{"compound": "inverse perovskite Ca3SnO", "method": "TPSS", "incompressibility [GPa]": 56}
{"compound": "alpha-quartz GeO2(0001) surface", "system": "5.8-Å-thick slab", "method": "r2SCAN", "CBM depth below vacuum [eV]": 6.07}
{"compound": "In", "system": "(110) thin film, ca. 15 Å thick", "method": "PBEsol", "calculated VBM–CBM gap [eV]": 0.00}
{"compound": "ordered Ge0.5Si0.5O2(1 0 0) surface", "space_group": "P-421m", "system": "8.7-Å-thick slab", "method": "PBE", "CBM depth below vacuum [eV]": 5.47}